Calculated properties

According to r²SCAN, Ba2AuZn5 [Cmcm, no. 63] has an average volume per atom of 24 Å³/atom.